Computed values

Ta3C2P (P63/mmc) | r2SCAN | modulus of rigidity: 180 GPa | Young's modulus (Y): 446 GPa | Poisson coefficient: 0.24 | crystal density: 13.2 g cm⁻³ | inverse volume compressibility: 286 GPa | A^U: 0.30
SSe3Zn4 (R3m) | r2SCAN | modulus of rigidity: 31.3 GPa | Young's modulus (Y): 81.3 GPa | Poisson coefficient: 0.30 | crystal density: 5.02 g cm⁻³ | inverse volume compressibility: 68.1 GPa | A^U: 0.83
Cu6F11O (P1) | r2SCAN | modulus of rigidity: 35.2 GPa | Young's modulus (Y): 94.1 GPa | Poisson coefficient: 0.34 | crystal density: 5.02 g cm⁻³ | inverse volume compressibility: 91.6 GPa | A^U: 2.0
LaZnSbO (P4/nmm) | r2SCAN | modulus of rigidity: 27.3 GPa | Young's modulus (Y): 71.9 GPa | Poisson coefficient: 0.32 | crystal density: 6.62 g cm⁻³ | inverse volume compressibility: 64.2 GPa | A^U: 1.7
Y5AgS8 (I-4) | r2SCAN | modulus of rigidity: 25.7 GPa | Young's modulus (Y): 68.3 GPa | Poisson coefficient: 0.33 | crystal density: 4.61 g cm⁻³ | inverse volume compressibility: 65.6 GPa | A^U: 4.6
Hf2Se6Ta (C2/m) | r2SCAN+rVV10 | modulus of rigidity: 20.7 GPa | Young's modulus (Y): 52.4 GPa | Poisson coefficient: 0.26 | crystal density: 7.60 g cm⁻³ | inverse volume compressibility: 30.5 GPa | A^U: 7.5
Sn3BiAs4 (Cmmm) | r2SCAN+rVV10 | modulus of rigidity: 39.4 GPa | Young's modulus (Y): 100 GPa | Poisson coefficient: 0.27 | crystal density: 7.41 g cm⁻³ | inverse volume compressibility: 73.6 GPa | A^U: 1.0
AgCa4CuN2 (Amm2) | r2SCAN | modulus of rigidity: 32.9 GPa | Young's modulus (Y): 82.5 GPa | Poisson coefficient: 0.25 | crystal density: 3.80 g cm⁻³ | inverse volume compressibility: 54.7 GPa | A^U: 0.16
CaPdSc (P4/nmm) | r2SCAN | modulus of rigidity: 13.8 GPa | Young's modulus (Y): 37.9 GPa | Poisson coefficient: 0.37 | crystal density: 4.22 g cm⁻³ | inverse volume compressibility: 48.9 GPa | A^U: 0.33
Gd(C2O4)Cl·3H2O (P21/c) | r2SCAN+rVV10 | modulus of rigidity: 17.6 GPa | Young's modulus (Y): 45.7 GPa | Poisson coefficient: 0.30 | crystal density: 3.15 g cm⁻³ | inverse volume compressibility: 33.2 GPa | A^U: 1.0
B4Mn5Sc2 (Fmmm) | r2SCAN | modulus of rigidity: 85.2 GPa | Young's modulus (Y): 218 GPa | Poisson coefficient: 0.28 | crystal density: 5.37 g cm⁻³ | inverse volume compressibility: 161 GPa | A^U: 0.48
AsS2Sb2 (C2/m) | r2SCAN+rVV10 | modulus of rigidity: 22.4 GPa | Young's modulus (Y): 54.9 GPa | Poisson coefficient: 0.23 | crystal density: 5.18 g cm⁻³ | inverse volume compressibility: 31.1 GPa | A^U: 1.4; vs observed: density = 5.21 g/cm³ (pääkkönenite, X-ray density)
C10H13AgO2S2 (P-1) | r2SCAN+rVV10 | modulus of rigidity: 5.4 GPa | Young's modulus (Y): 13.9 GPa | Poisson coefficient: 0.29 | crystal density: 1.91 g cm⁻³ | inverse volume compressibility: 10.9 GPa | A^U: 3.3
Ag3Pd5 (Fmmm) | r2SCAN | modulus of rigidity: 48.6 GPa | Young's modulus (Y): 132 GPa | Poisson coefficient: 0.35 | crystal density: 11.3 g cm⁻³ | inverse volume compressibility: 151 GPa | A^U: 1.1
Au3Ba4Ge (Pmm2) | r2SCAN | modulus of rigidity: 14.0 GPa | Young's modulus (Y): 36.9 GPa | Poisson coefficient: 0.32 | crystal density: 7.48 g cm⁻³ | inverse volume compressibility: 33.9 GPa | A^U: 0.08
Ba3CrNb2O9 (P-3m1) | r2SCAN+U | modulus of rigidity: 104 GPa | Young's modulus (Y): 260 GPa | Poisson coefficient: 0.25 | crystal density: 6.60 g cm⁻³ | inverse volume compressibility: 174 GPa | A^U: 0.00
Ba10Bi3Sb3 (P-62m) | r2SCAN+rVV10 | modulus of rigidity: 15.1 GPa | Young's modulus (Y): 38.4 GPa | Poisson coefficient: 0.27 | crystal density: 5.68 g cm⁻³ | inverse volume compressibility: 26.1 GPa | A^U: 1.0
PRhS4 (P-1) | r2SCAN+rVV10 | modulus of rigidity: 12.3 GPa | Young's modulus (Y): 31.1 GPa | Poisson coefficient: 0.26 | crystal density: 3.38 g cm⁻³ | inverse volume compressibility: 15.6 GPa | A^U: 6.9
C14H9Cu2N5S2 (P-1) | r2SCAN+rVV10 | modulus of rigidity: 9.8 GPa | Young's modulus (Y): 26.0 GPa | Poisson coefficient: 0.33 | crystal density: 2.13 g cm⁻³ | inverse volume compressibility: 20.8 GPa | A^U: 2.6
Cs4CuK2O8Si2 (P42/mnm) | r2SCAN | modulus of rigidity: 16.5 GPa | Young's modulus (Y): 43.7 GPa | Poisson coefficient: 0.32 | crystal density: 4.26 g cm⁻³ | inverse volume compressibility: 41.1 GPa | A^U: 1.5
CaF6MgZn (P-31c) | r2SCAN | modulus of rigidity: 35.6 GPa | Young's modulus (Y): 93.4 GPa | Poisson coefficient: 0.31 | crystal density: 3.54 g cm⁻³ | inverse volume compressibility: 81.1 GPa | A^U: 0.84
BaO2 (C2/c) | r2SCAN | modulus of rigidity: 35.4 GPa | Young's modulus (Y): 90.4 GPa | Poisson coefficient: 0.28 | crystal density: 5.65 g cm⁻³ | inverse volume compressibility: 66.5 GPa | A^U: 0.26; vs observed: BaO2 (I4/mmm): bulk modulus = 105 GPa; BaO2 (tetragonal, I4/mmm): density = 5.43 g/cm³
GaRb3Sb2 (Ibam) | r2SCAN+rVV10 | modulus of rigidity: 8.3 GPa | Young's modulus (Y): 20.9 GPa | Poisson coefficient: 0.26 | crystal density: 3.90 g cm⁻³ | inverse volume compressibility: 14.2 GPa | A^U: 0.54
MnNiO8P2 (P21/m) | r2SCAN+U | modulus of rigidity: 64.7 GPa | Young's modulus (Y): 154 GPa | Poisson coefficient: 0.19 | crystal density: 3.95 g cm⁻³ | inverse volume compressibility: 82.4 GPa | A^U: 0.17